At the r2SCAN level, interstitial C in Ni2Ge in Pnma shows a binding energy (BE) of one additional C atom of -2.81 eV, a relaxation volume of one C interstitial of 8.9 Å^3 and a change in the cell's net magnetic moment due to a single carbon interstitial of 0.00 μB.

According to r2SCAN, a carbon interstitial defect in Ni₄GaGe₃ in P2₁/m has a binding energy (BE) of one additional C atom of -2.80 eV, a relaxation volume of one C interstitial of 8.9 Å^3 and a change in the cell's net magnetic moment due to a single carbon interstitial of 0.00 μB.

According to r2SCAN, interstitial C in TiNi12Si3 in Im-3m has a binding energy (BE) of one additional C atom of -1.76 eV, a relaxation volume of one C interstitial of 8.7 Å^3 and a change in the cell's net magnetic moment due to a single carbon interstitial of 0.00 μB.